Within r2SCAN+rVV10, KNaAgBr3 [P21/m] is found to have a m$_{e}$* (DOS) of 0.51 mₑ, an effective density of states in the conduction band at 300 K of 9.2e+18 cm⁻³, an energy of the next conduction band above the lowest one of 2.26 eV, an effective mass of holes of 3.1 mₑ, a hole density-of-states effective mass of 5.1 mₑ and a valence band effective density of states N$_{v}$ at 300 K of 2.9e+20 cm⁻³.
SrPtSi [P2$_{1}$3] was studied in r²SCAN, where its elastic constant C$_{11}$ equals 115 GPa, its elastic constant C$_{12}$ equals 73.6 GPa and its elastic constant C$_{44}$ equals 38.1 GPa.
Within r²SCAN, double perovskite Ba$_{2}$CaWO$_{6}$ [Fm$\bar{3}$m] is found to have an energy separation between the two highest valence bands of 0.00 eV.
Within r²SCAN, MgPd$_{3}$Sb$_{2}$ [C2/m] is found to have a V/N of 19.2 Å³ per atom.
Within r²SCAN, Mg$_{3}$Sn$_{4}$ [R$\bar{3}$m] is found to have a width of the hyperbolic frequency range of 0.00 eV and an interband ε$_{2}$ averaged over 800–2500 nm of 19.
Within r2SCAN+rVV10, Fe$_{2}$VSe$_{4}$ [C2/m] is found to have an enthalpy of formation of -0.56 eV/atom.
NbPtTe$_{5}$ [Cmcm] was studied in r2SCAN+rVV10, where its DOS at the Fermi level (SOC included) equals 0.22 per eV per atom.
Within r²SCAN, AcAg$_{2}$Zn$_{3}$ [P6/mmm] is found to have a V/N of 20.2 Å³ per atom.
Ni2SnP [Pnma] was studied in r²SCAN, where its real part of the dielectric function at 633 nm equals -3.9 and its imaginary dielectric function ε$_{2}$(633 nm) equals 20.
Zn$_{3}$V$_{2}$O$_{8}$ [C2/c] was studied in r²SCAN, where its average net Bader charge per Zn atom equals 1.41 e, its average net Bader charge per V atom equals 2.28 e and its average net Bader charge per O atom equals -1.10 e.
Within r2SCAN+rVV10 shifted to the HSE06 gap, TaF$_{5}$ [Pnma] is found to have a n (E ∥ a, λ = 589 nm) of 1.51, a refractive index for 589 nm light polarised parallel to the b-axis of 1.54 and a refractive index along the c axis at 589 nm of 1.49.
YSc$_{2}$Al$_{3}$ [P4/mmm] was studied in r²SCAN, where its V/N equals 20.5 Å³ per atom.